formula & case & functional & remark & Arrhenius parameter E$_{a}$ for the rate constant from the adsorbed state at 400 °C [eV] & log10 of the rate constant from the adsorbed state in s⁻¹ at 400 °C & lg(k$_{rev}$/s⁻¹), T = 400 °C & log10 γ (γ = reaction probability per collision) at 400 °C \\
\hline
amorphous InGaZnO4 with 6.9 OH per nm² & reaction O-[C3H9Si]* + MoO2Cl2 → O-MoO2Cl* + [C3H9Si]Cl at a full inhibitor layer of (dimethylamino)trimethylsilane (bound by SiMe3(NMe2) + H* → SiC3H9* + C2H7N; 3.4 per nm²), 1.16 nm² cell, gas at 10 Pa & transition-state theory on HSE06-D3(BJ)//r2SCAN+rVV10 & not checked against measurements; one patch of a glass that a learned potential made; the slab has a lower form; with estimated vibrations & 2.09 & -5.4 & 9.8 & -19.8 \\